At the hybrid DFT (HSE06) level, U2Pt2In (P4/mbm) (remark: not the ground state) shows a DOS within ~0.4 eV of EF of 0.551 states/eV per atom, a spin polarisation in the vicinity of the Fermi level of 3.34 % and a largest local spin magnetic moment μ_spin of 1.968 Bohr magnetons.
At the DFT (PBEsol) level, a substitutional ruthenium impurity at the tungsten site in hexagonal WAl5 (P6_322, #182) (1/6 substitution) shows a DOS within ~0.4 eV of EF of 0.227 states/eV per atom.
At the SOGGA level, orthorhombic YNiIn2 (Cmcm, #63) shows a DOS within ~0.4 eV of EF of 0.479 states/eV per atom.
At the DFT (r2SCAN) level, a substitutional vanadium impurity at the niobium site in cubic Ti3NbN4 (Pm-3m, #221) (1/4 substitution) shows a DOS within ~0.4 eV of EF of 0.464 states/eV per atom.
According to hybrid DFT (HSE06), PtNi2B (Cmcm) has a DOS within ~0.4 eV of EF of 0.360 states/eV per atom.
According to r²SCAN+SOC, monoclinic ordered TaAs1.5P0.5 (C2/m, #12) has a DOS within ~0.4 eV of EF of 0.116 states/eV per atom.
At the optPBE-vdW level, a neutral oxygen interstitial in Y2C electride (36 atoms/cell) shows a DOS within ~0.4 eV of EF of 0.742 states/eV per atom.
At the DFT (r2SCAN) level, a substitutional potassium impurity at the lanthanum site in hexagonal La3TiBi5 (P6_3/mcm, #193) (1/12 substitution) (remark: doubtful) shows a DOS within ~0.4 eV of EF of 0.373 states/eV per atom.
According to AM05, orthorhombic CuInHfO4 (Pmc2_1, #26) has a DOS within ~0.4 eV of EF of 0.213 states/eV per atom.
At the hybrid DFT (HSE06) level, a substitutional selenium impurity at the tellurium site in rhombohedral Sc2GeTe (R3m, #160) (1/7 substitution) shows a DOS within ~0.4 eV of EF of 0.162 states/eV per atom.
According to r²SCAN-L, tetragonal Mg2Pt9Ga (P4/mmm, #123) has a DOS within ~0.4 eV of EF of 0.737 states/eV per atom.
According to optB88-vdW, a neutral phosphorus-on-tin antisite in tetragonal Ba4SnP (P4/mmm, #123) (24 atoms/cell) has a DOS within ~0.4 eV of EF of 0.615 states/eV per atom.